Simulation summary

Ti2Rh2Co2ZnAl in P-4m2 by r2SCAN meta-GGA => incompressibility 206 GPa
HgSTeZn in R3m, rhombohedral by vdW-DF2 (remark: without LO-TO splitting) => top zone-centre optical mode 249 cm-1
AsGeSe in Pnna, orthorhombic, uniaxial [100] strain of +3% by TPSSh => calculated smallest direct gap 2.218 eV
Sr2Ag2ZrSe4S in Cm by BLYP (remark: doubtful: it includes the strain energy of another functional's geometry) => ΔEf -1.36 eV/atom